Calculated properties

BiCu₁₆Zn₇AlSi₇Te₃₂ (#8) by HSEsol -> magnetic moment per atom 0.00 μ_B/atom
WC-type ruthenium monoboride by r2SCAN -> magnetic moment per atom 0.00 μ_B/atom